According to DFT (LDA), CdZn2S3 (P3m1) has a calculated E$_{g}$^dir of 1.199 eV.
At the DFT-PBEsol level, cubic Al$_{3}$Fe (Pm$\bar{3}$m) (biaxially strained by -3.6% in the (110) plane) (remark: doubtful) shows an electronic DOS in a window of about ±0.2 eV centered on the Fermi energy of 0.757 states/eV per atom and a mean Fermi speed of 3.490 10⁵ m/s.